DFT results

| formula | symmetry | functional | formation energy [eV/atom] |
|---|---|---|---|
| BaZrF6 | Fm-3m | DFT (PBE) | -3.85 |